First-principles data

amorphous InGaZnO4, O atom (bonded to 2 Ga and 1 Zn; 3.84 Å from the defect) at an O vacancy holding one H (charge -1; as H on metal; the missing O was bonded to 3 In and 1 Ga; nearest metals In at 1.6 Å, In at 1.8 Å, In at 2.2 Å, Zn at 3.5 Å and Ga at 3.6 Å) | LAK on r2SCAN geometries (remark: such values missed their lab check; a learned potential made the glass; metals trap two of the electrons, and in HSE06 such forms are almost never as stable as charge +1) | ¹⁷O quadrupole coupling constant (C_Q): 5.60 MHz